First-principles data

Al2InGa3Sb6 (010) (space group Cm), 6.6 Å film by HSE03 -> ionization potential 4.98 eV
B2Te5 (100) (space group I4/m), 16.0 Å film by PBE+D3(BJ) -> ionization potential 4.91 eV
anti-CdCl2-type cesium oxide (11-20), 18.6 Å film by DFT-PBEsol -> ionization potential 2.23 eV
MoSSe (space group P-3m1), nanosheet, 2 layers by DFT-PBEsol -> ionization potential 5.71 eV
InAl4Sb5 (11-20) (space group R3m), 6.7 Å film by revPBE -> ionization potential 4.63 eV
HfSn2S3Se3, nanosheet by DFT-HSE06 (remark: doubtful) -> ionization potential 6.58 eV
chromium niobate (100) (space group I-4m2), 7.7 Å film by DFT-PBEsol -> ionization potential 4.84 eV
Cd4S2SeTe (010) (space group Cm), 4.3 Å film by DFT-r2SCAN -> ionization potential 6.14 eV
NbSiC2 (11-20) (space group R3m), 6.4 Å film by AM05 -> ionization potential 3.88 eV
Pt4SeS7, nanosheet by DFT-r2SCAN (remark: doubtful) -> ionization potential 6.60 eV
MgZnO2 (11-20) (space group R3m), 8.2 Å film by DFT-PBE -> ionization potential 5.53 eV
InSb3Se4S2, sheet by DFT-PBE (remark: doubtful) -> ionization potential 5.21 eV
Sb2Se2Te (space group R-3m), nanosheet, 2 layers by HSEsol -> ionization potential 5.41 eV
GeSb2Te4 (space group R3m), sheet, 1 layer by rev-vdW-DF2 (remark: doubtful) -> ionization potential 4.79 eV
tungsten ditelluride, nanosheet by DFT-HSE06 -> ionization potential 5.03 eV
InGaAsSb (11-20) (space group P3m1), 6.4 Å film by DFT-r2SCAN -> ionization potential 5.09 eV